Computed values

Compound & Case & Method & Remark & Lowest-energy removal cost among the sites examined, any ligands taken off the surface [eV] \\
\hline
initially bare 4H-SiC(11-20), after adsorbing 7.5 Cl per nm² & removal of one surface atom as SiCl(g), 1.07 nm² cell & HSE06//r2SCAN+rVV10 & not checked against measurements; an upper bound & 3.90 \\